Simulation summary

BaV2O6 (barium metavanadate) (No. 14), (010) face, t_film = 10.6 Å
functional: r2SCAN meta-GGA
ionization energy: 6.69 eV

CoPt(001) surface (No. 129), t_film = 7.2 Å
functional: DFT-LDA
remark: doubtful
net magnetic moment μ: 1.02 μB/atom

NiAl8 (I4/mmm), neutral Al vacancy (next to 11 Al and 1 Ni), 27-atom cell
functional: r2SCAN meta-GGA
mean radial displacement of the defect's first coordination shell (positive outward): -0.018 Å
maximum displacement of a host atom from its unrelaxed position: 0.146 Å

U2SiGeO8 (No. 82)
functional: DFT (PBEsol)
maximum atom-resolved spin moment: 1.664 μ_B
energy of mixing ΔE_mix (reference states: UGeO4 and USiO4, both in space group I41/a): 5.725 meV atom⁻¹

ZnV2O4 (No. 160), neutral vanadium-on-Zn antisite defect (6-fold site), 28-site supercell
functional: r2SCAN50
remark: doubtful
calculated largest spacing between adjacent energy levels near the Fermi level: 3.968 eV

Ni2CuIn2(11-20) surface (No. 156), t_film = 8.4 Å
functional: DFT-LDA
calculated bandgap: 0.00 eV

LaTl5S4 (No. 2), neutral S vacancy defect (next to 2 La and 4 Tl), 30-atom supercell, elemental reference states
functional: r2SCAN meta-GGA
formation enthalpy: 3.32 eV

Sc2Rh4ZnGa (No. 123)
functional: DFT (PBEsol)
DOS near E_F (about ±0.4 eV): 0.326 states/eV per atom

NiAs-type scandium monotelluride(11-20) surface (No. 194), t_film = 6.1 Å
functional: MACE-MPA-0 (machine-learned potential)
specific surface energy: 0.68 J/m²

Fe2GeO5(001) surface (No. 63), t_film = 14.2 Å
functional: HSE12
maximum atom-resolved spin moment: 4.169 μ_B

Y2RuNiGa4 (No. 38), La on the Y site (next to 10 Ga and 3 Ni), 1/8 substitution
functional: BEEF-vdW
remark: doubtful: it includes the strain energy of another functional's geometry
substitutional energy: 0.32 eV

PtAuAg2(010) surface (No. 12), t_film = 8.5 Å
functional: DFT-LDA
remark: doubtful: it includes the strain energy of another functional's geometry
specific surface energy: 1.83 J/m²

HgP2 (Pna21)
functional: SevenNet-l3i5 (machine-learned potential)
B_0: 59 GPa

Pd3AuZn4 (P4/mmm), Cu substituting for Au, 1 in 4
functional: r2SCAN meta-GGA
unit cell dimension a: 2.919 Å
lattice parameter c: 13.31 Å
average distance from the impurity site to the 12 nearest atoms: 2.743 Å
lattice volume change on a per-atom basis: -1.294 %

HfTiSnS6 (No. 8), atomically thin sheet, number of layers: 2
functional: r2SCAN meta-GGA
remark: doubtful
electron affinity χ: 5.78 eV

KZrF5(001) surface (No. 71), t_film = 4.6 Å
functional: HSE06 hybrid DFT
⟨d_NN⟩: 2.098 Å
vertical distance between the film's topmost and bottommost nuclei: 3.871 Å
shortest interatomic distance: 1.935 Å